DFT results

α-AlF3(01-12) plus one AlF3 unit, ligand transfer F* + Si(CH3)4 → CH3* + SiF(CH3)3, which hands CH3 to the added Al atom (originally bonded to 5 F), 1.92 nm^2 surface supercell by transition-state theory on rev-vdW-DF2//r²SCAN+rVV10 (remark: r2SCAN+rVV10 missed its lab check on barriers; a higher saddle may lie on the way; the barrier may be largely the molecule's release from another site) -> log10 k (k in s⁻¹) at 150 °C, starting from the adsorbed state -2.0, log10 k (k in s⁻¹) at 250 °C, starting from the adsorbed state 1.0, log10 k (k in s⁻¹) at 350 °C, starting from the adsorbed state 3.0
pseudomorphic Si0.5Ge0.5(001)-2×1 on the Si lattice (−2.0% strain), with co-adsorbed H on sites surrounding the reaction site, reaction Cl* + H* → HCl(g) (recombinative desorption) at neighbouring atoms of two dimers in one row (Si-Cl and Si-H), periodic surface cell, 2.36 nm² by transition-state theory on RPBE//r²SCAN+rVV10 (remark: r2SCAN+rVV10 missed its lab check on barriers; a lower path may exist; one random arrangement of the alloy; the products lie above the transition state; the saddle may be that of another motion) -> decadic logarithm of the kinetic constant for passing over the barrier, k in s⁻¹, at 400 °C -6.1, decadic logarithm of the kinetic constant for passing over the barrier, k in s⁻¹, at 600 °C -1.5, decadic logarithm of the kinetic constant for passing over the barrier, k in s⁻¹, at 800 °C 1.3, decadic logarithm of the kinetic constant for passing over the barrier, k in s⁻¹, at 1000 °C 3.3
pristine Ru(0001) surface, reaction SiCl4 → SiCl3* + Cl* (dissociative adsorption), periodic surface cell, 1.01 nm² by transition-state theory on rev-vdW-DF2//r²SCAN+rVV10 (remark: r2SCAN+rVV10 missed its lab check on barriers) -> log10 k (s⁻¹) for barrier crossing from the adsorbed state, 400 °C 11.0
β-Ga2O3(010), hydroxylated, terminal OH 5.8 nm⁻², bridging OH 5.8 nm⁻², reaction O-H* + HfCl4 → O-HfCl3* + HCl (first ligand exchange), periodic surface cell, 1.37 nm² by transition-state theory on HSE06-D3(BJ)//r²SCAN+rVV10 (remark: r2SCAN+rVV10 missed its lab check on barriers; a higher saddle may lie on the way; the products lie above the transition state) -> log10 k (s⁻¹) for barrier crossing from the adsorbed state, 100 °C -8.1, log10 k (s⁻¹) for barrier crossing from the adsorbed state, 200 °C -3.5, log10 k (s⁻¹) for barrier crossing from the adsorbed state, 300 °C -0.6, log10 k (s⁻¹) for barrier crossing from the adsorbed state, 400 °C 1.5
H-terminated Si(100)-(2×1) with one H per dimer atom, reaction Si-H* + MoOCl4 → Si-MoOCl3* + HCl (ligand exchange on a hydrogen-ended surface), periodic surface cell, 1.18 nm² by transition-state theory on HSE06-D3(BJ)//r²SCAN+rVV10 (remark: not checked against measurements; a higher saddle may lie on the way; a more strongly bound state lies off this path; its electronic state is in doubt; the path was followed in a higher electronic state) -> log10 k (s⁻¹) for barrier crossing from the adsorbed state, 100 °C 1.4, log10 k (s⁻¹) for barrier crossing from the adsorbed state, 200 °C 3.7, log10 k (s⁻¹) for barrier crossing from the adsorbed state, 300 °C 5.2, log10 k (s⁻¹) for barrier crossing from the adsorbed state, 400 °C 6.3
clean (0001)-oriented α-Al2O3 slab, ligand transfer O* + NbF5 → O-NbF4* + F*, which hands F to a top Al atom (originally bonded to 3 O), 1.37 nm^2 surface supercell by transition-state theory on r²SCAN+rVV10 (remark: not checked against measurements; a higher saddle may lie on the way) -> log10 k (k in s⁻¹) at 150 °C, starting from the adsorbed state 11.6, log10 k (k in s⁻¹) at 250 °C, starting from the adsorbed state 11.9, log10 k (k in s⁻¹) at 350 °C, starting from the adsorbed state 12.1
α-cristobalite SiO2(101) with single silanols (one OH per surface Si) at 4.9 per nm², reaction O-MoCl4* + iPrOH → O-MoCl3(OiPr)* + HCl (co-reactant's ligand exchange; following O-H* + MoCl5 → O-MoCl4* + HCl; the grafted Mo is bonded to one O of the surface), periodic surface cell, 1.63 nm² by transition-state theory on HSE06-D3(BJ)//r²SCAN+rVV10 (remark: r2SCAN+rVV10 missed its lab check on barriers; the products lie above the transition state) -> log10 k (s⁻¹) for barrier crossing from the adsorbed state, 100 °C 2.3, log10 k (s⁻¹) for barrier crossing from the adsorbed state, 200 °C 4.4, log10 k (s⁻¹) for barrier crossing from the adsorbed state, 300 °C 5.8, log10 k (s⁻¹) for barrier crossing from the adsorbed state, 400 °C 6.7
H-precovered GaN(0001), reaction site excepted, reaction C2H5* + H* → C2H6(g) (recombinative desorption) at two neighbouring top atoms (Ga-C2H5 and Ga-H), H on 3 of every 4 surface atoms, 1.05 nm² slab cell by transition-state theory on HSE06-D3(BJ)//r²SCAN+rVV10 (remark: r2SCAN+rVV10 missed its lab check on barriers) -> decadic logarithm of the kinetic constant for passing over the barrier, k in s⁻¹, at 700 °C 0.5, decadic logarithm of the kinetic constant for passing over the barrier, k in s⁻¹, at 900 °C 2.7, decadic logarithm of the kinetic constant for passing over the barrier, k in s⁻¹, at 1100 °C 4.3
clean (111) surface of CuO, ligand transfer O* + NbF5 → O-NbF4* + F*, which hands F to a top Cu atom (originally bonded to 3 O), 1.39 nm^2 surface supercell by transition-state theory on HSE06-D3(BJ)//r²SCAN+rVV10 (remark: not checked against measurements; a higher saddle may lie on the way; r2SCAN+rVV10 distorts this crystal's cell) -> log10 k (k in s⁻¹) at 150 °C, starting from the adsorbed state 7.5, log10 k (k in s⁻¹) at 250 °C, starting from the adsorbed state 8.4, log10 k (k in s⁻¹) at 350 °C, starting from the adsorbed state 9.0
hydroxylated monoclinic HfO2(-111), with 2.3 terminal OH and 2.3 bridging OH per nm², reaction O-H* + SiMe3Cl → O-SiMe3* + HCl (first ligand exchange), 1.31 nm² cell by transition-state theory on RPBE//r²SCAN+rVV10 (remark: r2SCAN+rVV10 missed its lab check on barriers; a lower path may exist; the saddle may be that of another motion) -> log10 of the rate constant in s⁻¹ from an intermediate at 100 °C 2.9
NH2/NH-terminated β-Si3N4(0001) (6.0 NH2 nm⁻², 6.0 NH nm⁻²), reaction N-BCl2* + N2H4 → N-BCl(NHNH2)* + HCl (co-reactant's ligand exchange; following N-H* + BCl3 → N-BCl2* + HCl; the grafted B is bonded to one NH of the surface), periodic surface cell, 1.50 nm² by transition-state theory on ωB97M-V//r²SCAN+rVV10 (remark: r2SCAN+rVV10 missed its lab check on barriers; the products lie above the transition state) -> log10 k (s⁻¹) for barrier crossing from the adsorbed state, 400 °C 8.7
clean InP(110), reaction Ga(CH3)3(g) → Ga(CH3)2* + CH3* (dissociative adsorption; Ga(CH3)2 goes to the P atom and CH3 to the In atom) at two bonded surface atoms (bare In and bare P), 1.47 nm² cell by transition-state theory on HSE06-D3(BJ)//r²SCAN+rVV10 (remark: r2SCAN+rVV10 missed its lab check on barriers) -> log10 k for the surface reaction of the adsorbed reactant (k in s⁻¹, 400 °C) 9.4, log10 k for the surface reaction of the adsorbed reactant (k in s⁻¹, 550 °C) 10.0, log10 k for the surface reaction of the adsorbed reactant (k in s⁻¹, 700 °C) 10.3
clean Si(001)-(2×1) with one P substituted at the closest like top-layer site that is not bonded to the reaction site, reaction GeH4(g) → GeH3* + H* (dissociative adsorption) at the two atoms of one dimer (bare Si and bare Si), periodic surface cell, 2.36 nm² by transition-state theory on rev-vdW-DF2//r²SCAN+rVV10 (remark: r2SCAN+rVV10 missed its lab check on barriers) -> log10 k (s⁻¹) for barrier crossing from the adsorbed state, 800 °C 10.6, log10 k (s⁻¹) for barrier crossing from the adsorbed state, 1000 °C 10.8
H-covered Ge(110), reaction H* + H* → H2(g) (recombinative desorption) at two top atoms that surface each other across a trough (Ge-H and Ge-H), periodic surface cell, 1.36 nm² by transition-state theory on HSE06-D3(BJ)//r²SCAN+rVV10 (remark: r2SCAN+rVV10 missed its lab check on barriers) -> decadic logarithm of the kinetic constant for passing over the barrier, k in s⁻¹, at 300 °C -0.9, decadic logarithm of the kinetic constant for passing over the barrier, k in s⁻¹, at 400 °C 1.4, decadic logarithm of the kinetic constant for passing over the barrier, k in s⁻¹, at 500 °C 3.2
otherwise H-covered Si(001)-2×1, with one As atom in the nearest like top site that isn't bonded to the site, reaction SiHCl3(g) → SiHCl2* + Cl* (dissociative adsorption) at the two atoms of one dimer (bare Si and bare Si), no H on As, 2.36 nm² cell by transition-state theory on rev-vdW-DF2//r²SCAN+rVV10 (remark: r2SCAN+rVV10 missed its lab check on barriers) -> log10 k (s⁻¹) for barrier crossing from the adsorbed state, 800 °C 10.9, log10 k (s⁻¹) for barrier crossing from the adsorbed state, 1000 °C 11.0
clean Si(001)-2×1, with one Ga atom in the nearest like top site that isn't bonded to the site, reaction SiH2Cl2(g) → SiHCl2* + H* (dissociative adsorption) at the two atoms of one dimer (bare Si and bare Si), 2.36 nm² cell by transition-state theory on HSE06-D3(BJ)//r²SCAN+rVV10 (remark: r2SCAN+rVV10 missed its lab check on barriers) -> log10 k (s⁻¹) for barrier crossing from the adsorbed state, 800 °C 10.0, log10 k (s⁻¹) for barrier crossing from the adsorbed state, 1000 °C 10.3
otherwise clean Si(001)-2x1, the first atom's dimer partner being one Sb atom, reaction H* + H* → H2(g) (recombinative desorption) at neighbouring atoms of two dimers in one row (Si-H and Si-H), periodic surface cell, 2.36 nm² by transition-state theory on r²SCAN+rVV10 (remark: this method missed its lab check on barriers; a bare dimer is flat rather than buckled in some state) -> decadic logarithm of the kinetic constant for passing over the barrier, k in s⁻¹, at 400 °C -2.7, decadic logarithm of the kinetic constant for passing over the barrier, k in s⁻¹, at 600 °C 1.1, decadic logarithm of the kinetic constant for passing over the barrier, k in s⁻¹, at 800 °C 3.6, decadic logarithm of the kinetic constant for passing over the barrier, k in s⁻¹, at 1000 °C 5.2
clean Ge(001) 2×1, reaction BH3(g) → BH2* + H* (dissociative adsorption; BH2 goes to the Sn atom and H to the Ge atom) at the two atoms of one dimer (bare Ge and bare Sn), periodic surface cell, 2.56 nm² by transition-state theory on RPBE//r²SCAN+rVV10 (remark: r2SCAN+rVV10 missed its lab check on barriers; the adsorbed state is at another site) -> log10 k (s⁻¹) for barrier crossing from the adsorbed state, 300 °C 9.2, log10 k (s⁻¹) for barrier crossing from the adsorbed state, 400 °C 9.8, log10 k (s⁻¹) for barrier crossing from the adsorbed state, 500 °C 10.3
Cu(100) at a terrace loading of 1.0 Cl/nm², etch step *CuCl + *Cl → CuCl2(g) (the Cu is an adatom, and takes Cl from the terrace), 1.01 nm^2 surface supercell by transition-state theory on rev-vdW-DF2//r²SCAN+rVV10 (remark: not checked against measurements; a higher saddle may lie on the way; the products lie above the transition state) -> decimal logarithm of the rate constant for surmounting the barrier (s⁻¹) at T = 25 °C 10.0, decimal logarithm of the rate constant for surmounting the barrier (s⁻¹) at T = 250 °C 11.2, decimal logarithm of the rate constant for surmounting the barrier (s⁻¹) at T = 600 °C 11.8
adsorbate-free TiN(100), reaction HfCl3* → HfCl2* + Cl* (further dissociation; following HfCl4 → HfCl3* + Cl*; the grafted Hf is bonded to one N of the surface), periodic surface cell, 1.16 nm² by transition-state theory on r²SCAN+rVV10 (remark: not checked against measurements; a lower path may exist; its electronic state is in doubt) -> decadic logarithm of the kinetic constant for passing over the barrier, k in s⁻¹, at 100 °C -2.0, decadic logarithm of the kinetic constant for passing over the barrier, k in s⁻¹, at 200 °C 1.0, decadic logarithm of the kinetic constant for passing over the barrier, k in s⁻¹, at 300 °C 3.0, decadic logarithm of the kinetic constant for passing over the barrier, k in s⁻¹, at 400 °C 4.4
Nb(110) at a terrace loading of 0.8 Cl/nm², etch step *NbCl3 + *Cl → NbCl4(g) (the Nb is an adatom, and takes Cl from the terrace), 1.23 nm^2 surface supercell by transition-state theory on r²SCAN+rVV10 (remark: not checked against measurements; a higher saddle may lie on the way; the products lie above the transition state) -> decimal logarithm of the rate constant for surmounting the barrier (s⁻¹) at T = 25 °C 5.1, decimal logarithm of the rate constant for surmounting the barrier (s⁻¹) at T = 250 °C 8.3, decimal logarithm of the rate constant for surmounting the barrier (s⁻¹) at T = 600 °C 10.0
fluorinated anatase TiO2(001), with 4.7 terminal F per nm², etch step *TiF + *O + HF(g) + H2O(g) → *TiF-F + *O-H + H2O(g) (HF splitting its H-F bond over TiF and O, with H2O as the proton's relay), 1.28 nm^2 surface supercell by transition-state theory on rev-vdW-DF2//r²SCAN+rVV10 (remark: not checked against measurements; a barrierless path may exist; a higher saddle may lie on the way; the products lie above the transition state; the saddle covers only a later part of the step) -> log10(k/s⁻¹) from the start of the reaction path at 25 °C 11.4, log10(k/s⁻¹) from the start of the reaction path at 250 °C 11.8, log10(k/s⁻¹) from the start of the reaction path at 600 °C 12.0
AlN(10-10), with one NH2 on each top Al and one H on each top N, reaction N-H* + SiH2Cl2 → N-SiH2Cl* + HCl (first ligand exchange), 0.93 nm² cell by transition-state theory on r²SCAN+rVV10 (remark: this method missed its lab check on barriers; a barrierless path may exist; a higher saddle may lie on the way; the saddle may be that of another motion) -> log10 k (s⁻¹) for barrier crossing from the adsorbed state, 300 °C 2.8, log10 k (s⁻¹) for barrier crossing from the adsorbed state, 400 °C 4.5